First-principles data

ωB97M-V (PySCF) gives the H₂FSi-OH molecule an energy of reaction with atomic F of -1.126 eV. CCSD(T) (PySCF, jul-cc-pV(D+d)Z) gives the F₂(HO)Si-OH molecule an energy of reaction with atomic F of -1.069 eV. CCSD(T) at the basis limit predicts that the H₂FSi-OCH₃ molecule has an energy of reaction with atomic F of -1.682 eV. ωB97M-V (Psi4, def2-TZVPD, basis: jun-cc-pV(Q+d)Z) gives the F₃Si-OSiF₃ molecule an energy of reaction with atomic F of -0.569 eV. CCSD(T) at the basis limit predicts that the F₂(HO)Si-OCH₃ molecule has an energy of reaction with atomic F of -1.644 eV.